Simulation summary

PET-MAD-S 1.6+D3(BJ) (machine-learned potential) predicts that Be2TeSe (P-4m2) has a mixing energy relative to BeTe and BeSe in the F-43m structure of 37.08 meV per atom.